Computed values

| crystal | space group | system | functional | result |
|---|---|---|---|---|
| Sr<sub>2</sub>InRuO<sub>6</sub>(111) | P2<sub>1</sub>/c | - | r2SCAN | specific surface energy 1.29 J m⁻² |
| MgBeSe<sub>2</sub> | I-42d | - | r2SCAN+rVV10 | crystal density 3.76 g cm⁻³; formation energy ΔE<sub>cp</sub> relative to the most competing phases 53 meV/atom; E<sub>coh</sub> 3.93 eV per atom |
| V2Si | I4/mcm | - | r2SCAN | bulk modulus B 203 GPa |
| AlTa11N12 | R32 | - | LDA | elastic shear modulus 240 GPa; tensile modulus 589 GPa |
| ordered CdTe<sub>0.875</sub>S<sub>0.125</sub> | F-43m | - | r2SCAN+rVV10 | atomic volume 33.3 Å3/atom |
| DyCoB(001) | P4/nmm | no spin | r2SCAN+rVV10 | WF 3.43 eV |
| Ni7PtSi8 | P-1 | (-111) surface, no spin | r2SCAN+rVV10 | specific surface energy 1.95 J m⁻² |
| magnesium nitride chloride | R-3m | - | r2SCAN+rVV10 | net spin moment 0.00 μB/atom |